Simulation summary

* first transition state in the aqueous cleavage of the Ge-O bond of Ge(GeH3)3-OGeH3 (a cluster model of germanium's native oxide) by OH⁻, 3 further explicit waters, etchant at 1 mol/L, associative path; at this point: Ge-O forms and H transfer: ωB97M-V/SMD//B3LYP-D4 Ge-O WBO (bond to leaving group) 0.67, central Ge atomic charge (IAO) 0.45 e, IAO atomic charge on the departing O atom -0.97 e, Ge-O Wiberg bond order (forming bond) 0.09
* third transition state in the aqueous cleavage of the Ge-O bond of Ge(OH)3-OH by HF, 3 further explicit waters, etchant at 1 mol/L, associative path; at this point: Ge-O breaks: ωB97M-V/SMD//B3LYP-D4 Ge-O WBO (bond to leaving group) 0.08, central Ge atomic charge (IAO) 1.82 e, IAO atomic charge on the departing O atom -0.80 e
* first intermediate in the aqueous cleavage of the Ge-O bond of Ge(OH)3-OSi(OH)3 (a cluster model of SiGe's oxide) by acid hydrolysis with H3O⁺, 3 further explicit waters, etchant at 1 mol/L, associative path; at this point: adduct: ωB97M-V/SMD//B3LYP-D4 Ge-O WBO (bond to leaving group) 0.68, central Ge atomic charge (IAO) 1.76 e, IAO atomic charge on the departing O atom -0.98 e
* TS2 of the aqueous GeCl2(OH)-OGeH3 + HF + H3O⁺ reaction (Ge–O cleavage, cluster model of GeO2), 3 further explicit waters, etchant at 1 mol/L, its parts already together, associative path; at this point: H transfer: ωB97M-V/SMD//B3LYP-D4 Ge-O WBO (bond to leaving group) 0.66, central Ge atomic charge (IAO) 1.49 e, IAO atomic charge on the departing O atom -0.82 e
* second transition state in the aqueous cleavage of the Ge-O bond of GeH2(GeH3)-OH (a cluster model of germanium) by H2O2 (keeping its O-O bond), 3 further explicit waters, etchant at 1 mol/L, associative path; at this point: Ge-O breaks and 2 H transfers: ωB97M-V/SMD//B3LYP-D4 Ge-O WBO (bond to leaving group) 0.47, central Ge atomic charge (IAO) 0.68 e, IAO atomic charge on the departing O atom -0.89 e
* TS3 (GeF3-OGe(OH)3 + HCl, Ge–O cleavage path, GeO2 cluster model, aq.), 3 further explicit waters, etchant at 1 mol/L, its parts already together, associative path; at this point: H transfer: ωB97M-V/SMD//B3LYP-D4 Ge-O WBO (bond to leaving group) 0.49, central Ge atomic charge (IAO) 1.68 e, IAO atomic charge on the departing O atom -0.84 e
* TS3 (Ge(OH)2F-OGe(OH)3 + HCl, Ge–O cleavage path, GeO2 cluster model, aq.), 3 further explicit waters, etchant at 1 mol/L, its parts already together, associative path; at this point: Ge-O breaks: ωB97M-V/SMD//B3LYP-D4 Ge-O WBO (bond to leaving group) 0.09, central Ge atomic charge (IAO) 1.66 e, IAO atomic charge on the departing O atom -0.85 e
* the fifth transition state in the aqueous cleavage of the Ge-O bond of GeF3-OSiH3 (a cluster model of SiGe's oxide) by HCl, 3 further explicit waters, etchant at 1 mol/L, its parts already together, associative path; at this point: Ge-O breaks: ωB97M-V/SMD//B3LYP-D4 Ge-O WBO (bond to leaving group) 0.05, central Ge atomic charge (IAO) 1.70 e, IAO atomic charge on the departing O atom -0.86 e
* second transition state in the aqueous cleavage of the Ge-O bond of Ge(OH)3-OSi(OH)3 (a cluster model of SiGe's oxide) by water, 3 further explicit waters, in pure water, associative path; at this point: 2 H transfers: ωB97M-V/SMD//B3LYP-D4 Ge-O WBO (bond to leaving group) 0.55, central Ge atomic charge (IAO) 1.72 e, IAO atomic charge on the departing O atom -1.02 e
* first reaction intermediate formed when H3PO4 breaks the Ge-O bond of Ge(OH)3-OGeH3 (a model cluster for GeO2) in water, 3 further explicit waters, etchant at 1 mol/L, associative path; at this point: adduct: ωB97M-V/SMD//B3LYP-D4 Ge-O WBO (bond to leaving group) 0.69, central Ge atomic charge (IAO) 1.73 e, IAO atomic charge on the departing O atom -0.90 e
* the first intermediate in the aqueous cleavage of the Ge-O bond of Ge(OH)3-OSiH3 (a cluster model of SiGe's oxide) by NH3, 3 further explicit waters, etchant at 1 mol/L, associative path; at this point: adduct: ωB97M-V/SMD//B3LYP-D4 Ge-O WBO (bond to leaving group) 0.59, central Ge atomic charge (IAO) 1.70 e, IAO atomic charge on the departing O atom -1.01 e, WBI of the newly formed Ge–N bond 0.44
* third intermediate in the aqueous cleavage of the Ge-O bond of Ge(OGeH3)(OH)2-OGeH3 (a cluster model of GeO2) by water, 3 further explicit waters, in pure water, associative path; at this point: adduct: ωB97M-V/SMD//B3LYP-D4 Ge-O WBO (bond to leaving group) 0.37, central Ge atomic charge (IAO) 1.71 e, IAO atomic charge on the departing O atom -0.78 e